Task: estimate the CCSD(T)//ωB97X-D3(BJ) result for dissociative ionization of gaseous WO2(NH2) to WO2⁺ + NH2 + 2e⁻ by electron impact (remark: not checked against measurements).
Answer: thermochemical threshold at 0 K 13.23 eV

Task: estimate the PBE0-D3(BJ)//ωB97X-D3(BJ) result for the dipolar dissociation (DD) channel e⁻ + MoCl5(AsH3) → Cl⁻ + [MoCl4(AsH3)]⁺ + e⁻ (gas phase) (remark: not checked against measurements).
Answer: thermochemical threshold at 0 K 6.66 eV

Task: estimate the PBE0-D3(BJ)//ωB97X-D3(BJ) result for the gas-phase ion-pair formation e⁻ + SiMe3(NH2) → SiMe3⁺ + NH2⁻ + e⁻ (remark: not checked against measurements).
Answer: thermochemical threshold at 0 K 10.13 eV

Q: What does B2GP-PLYP-D3(BJ)//ωB97X-D3(BJ) give for the gas-phase dissociative ionization e⁻ + WO(NMe2) → WO + NMe2⁺ + 2 e⁻ (remark: not checked against measurements; a ground state's spin is unsure; the ion is taken intact, though it has a lower isomer)?
A: The thermochemical threshold at 0 K is 12.40 eV.